Simulation summary

ZrHfO4 (space group P-1), Si_O, ordered alloy, 2i site coordinated by 1 Hf, 2 Zr and 1 O, mean distance 2.20 Å by DD-RSH-CAM => r_min(Si–O), charge state q = +6 1.68 Å, displacement of Si from the lattice site in charge state +6 1.99 Å, r_min(Si–O), charge state q = +4 1.65 Å, displacement of Si from the lattice site in charge state +4 1.34 Å, r_min(Si–O), charge state q = +2 1.69 Å, displacement of Si from the lattice site in charge state +2 1.43 Å
t-HfO2, Si_i by hybrid DFT (HSE06) (remark: this charge state isn't settled) => r_min(Si–O), charge state q = +4 1.73 Å, r_min(Si–O), charge state q = -2 1.80 Å
rhombohedral YOF, Si_i by DFT (r2SCAN) (remark: this charge state isn't settled) => r_min(Si–O), charge state q = -3 1.78 Å
ferroelectric orthorhombic ZrO2, Si_O, at the 4a Wyckoff position with 3 Zr + 1 O neighbours, average distance 2.23 Å by DFT (r2SCAN) => r_min(Si–O), charge state q = +4 1.69 Å, displacement of Si from the lattice site in charge state +4 1.74 Å, r_min(Si–O), charge state q = +2 1.73 Å, displacement of Si from the lattice site in charge state +2 1.14 Å, r_min(Si–O), charge state q = +1 1.83 Å, displacement of Si from the lattice site in charge state +1 1.04 Å